[r2SCAN+rVV10] F-43m GaP(100) on Fd-3m Ca2Ta2O7(100), fit 2: shortest nearest-neighbor distance across the interface = 1.85 Å, potential step due to the interface dipole = -0.341 eV